According to r2SCAN on r2SCAN+rVV10 geometries, an N atom (bonded to 2 C and Si) of intact adsorbed SiMe2(NMe2)2 on α-cristobalite SiO₂(101) surface with 4.9 F atoms per nm² (coverage 0.61 per nm²) has a Bader charge of N (ground state) of -1.57 e, a Bader charge of N (with the core hole, counting its charge) of -1.33 e and an adsorbate's gain of Bader electrons with the core hole (which overstates the charge transfer) of 0.06. At the r2SCAN on r2SCAN+rVV10 geometries level, an N atom (bonded to 2 C and Si, and to Al of the surface) of intact adsorbed SiH3(NMe2) on clean Al(111) surface (coverage 0.91 per nm²) shows a Bader charge of N (ground state) of -1.60 e, a Bader charge of N (with the core hole, counting its charge) of -1.38 e and an adsorbate's gain of Bader electrons with the core hole (which overstates the charge transfer) of 0.41. At the r2SCAN on r2SCAN+rVV10 geometries level, an N atom (bonded to H and 2 C, and to Al of the surface) of intact adsorbed HNEt2 on clean α-Al₂O₃(0001) surface (coverage 0.73 per nm²) shows a Bader charge of N (ground state) of -1.27 e, a Bader charge of N (with the core hole, counting its charge) of -1.24 e and an adsorbate's gain of Bader electrons with the core hole (which overstates the charge transfer) of 0.11. At the r2SCAN on r2SCAN+rVV10 geometries level, an N atom (bonded to H and 2 C) of intact adsorbed imidazole on hydroxylated monoclinic ZrO2(-111), with 4.5 bridging OH per nm² (coverage 0.75 per nm²) shows a Bader charge of N (ground state) of -1.33 e, a Bader charge of N (with the core hole, counting its charge) of -1.25 e and an adsorbate's gain of Bader electrons with the core hole (which overstates the charge transfer) of 0.12. At the r2SCAN on r2SCAN+rVV10 geometries level, a surface N atom (bonded to 3 Ga, and to W of the adsorbate; 0.1 Å above the adsorbate-free surface's top heavy atom) beside intact adsorbed WF6 on pristine GaN (101̄0) facet (coverage 1.01 per nm²) (remark: partly dissociated, with a bond stretched by over 18%) shows a Bader charge of N (ground state) of -1.50 e and a Bader charge of N (with the core hole, counting its charge) of -1.28 e. At the r²SCAN level, Hf on Si's site next to Hf on Si's site in beta-Si3N4 (space group P63/m) (charge -2) shows a Bader charge of N (one atom 2.9 Å from the defect's centre) of -2.32 e, a Bader charge of N (one atom 3.1 Å from the defect's centre) of -2.15 e, a Bader charge of N (one atom 3.2 Å from the defect's centre) of -2.18 e, a Bader charge of N (one atom 3.3 Å from the defect's centre) of -2.17 e, a Bader charge of Si (one atom 3.6 Å from the defect's centre) of 3.06 e and a Bader charge of Si (one atom 3.8 Å from the defect's centre) of 3.08 e. According to r2SCAN on r2SCAN+rVV10 geometries, an N atom (bonded to C and Mo, and to 2 Ru of the surface) of intact adsorbed Mo(NtBu)2(NMe2)2 on (2×2)-O_hcp/Ru(0001) at θ_O = 0.25 (coverage 0.57 per nm²) has a Bader charge of N (ground state) of -1.07 e, a Bader charge of N (with the core hole, counting its charge) of -1.10 e and an adsorbate's gain of Bader electrons with the core hole (which overstates the charge transfer) of 0.90. According to r2SCAN on r2SCAN+rVV10 geometries, a surface N atom (bonded to 2 H, O and Hf; donating an H bond to F; 0.2 Å above the adsorbate-free surface's top heavy atom) beside reacted ClF3 (split into ClF (with no bond to the surface) and 2 × F (on Hf)) on aminated m-HfO₂(001) surface with bridging NH₂ and bridging OH coverages of 3.8 and 3.8 nm⁻², respectively (coverage 0.95 per nm²) (remark: the surface is metastable, as it has a lower form; other products may be lower) has a Bader charge of N (ground state) of -0.77 e.